Ga<sub>2</sub>Mn<sub>2</sub>Si (space group P-3m1) by PET-OMat-S (machine-learned potential) -> bulk modulus B 106 GPa
Lu<sub>2</sub>GeTe (space group I-42d) by PET-OMat-S (machine-learned potential) -> bulk modulus B 38 GPa
strontium pyroantimonate (space group C2/m) by PET-OMat-S (machine-learned potential) -> bulk modulus B 72 GPa
W<sub>5</sub>Mo<sub>2</sub> (space group R-3m) by EAM (force field) -> bulk modulus B 294 GPa
SrCo2SiGe (space group I4mm) by DFT-PBEsol -> bulk modulus B 88 GPa
InCdAg<sub>6</sub> (space group P4/mmm) by PET-OMat-S (machine-learned potential) -> bulk modulus B 82 GPa
indium arsenide (space group P6<sub>3</sub>/mmc) by MACE-MPA-0 (machine-learned potential) -> bulk modulus B 58 GPa [observed: InAs (F-43m): bulk modulus 58 GPa (300 K)]
CoRu<sub>3</sub>Sc<sub>2</sub> (space group R-3m) by DFT (LDA) -> bulk modulus B 214 GPa
Bi<sub>2</sub>Sb<sub>2</sub>Te<sub>3</sub> (space group R-3m) by DFT (LDA) -> bulk modulus B 44 GPa
tantalum diselenide (space group R3m), pressure: 6 GPa by BEEF-vdW -> bulk modulus B 78 GPa [observed: TaSe2 (phase not stated) at ambient pressure: bulk modulus 44 GPa]
CdLi<sub>2</sub>GeS<sub>4</sub> (space group I-42m) by DFT-PBEsol -> bulk modulus B 44 GPa
BeIn2SiN4 (space group I-42m) by DFT-PBEsol -> bulk modulus B 169 GPa
Fe4CoGa5 (space group P4/mmm) by PET-OMat-S (machine-learned potential) -> bulk modulus B 170 GPa
Mg2Sc3GaO8 (space group R-3m) by SevenNet-0 (machine-learned potential) -> bulk modulus B 143 GPa
Al<sub>2</sub>CrNb<sub>3</sub>C<sub>2</sub> (space group P3m1) by PET-OMat-S (machine-learned potential) -> bulk modulus B 160 GPa
RhNi6AgAl8 (space group Cmmm) by PET-OMat-S (machine-learned potential) -> bulk modulus B 153 GPa